Computed values

r²SCAN run on MnMgTe₂ [P4̄m2], (112) surface finished: ionization energy = 5.84 eV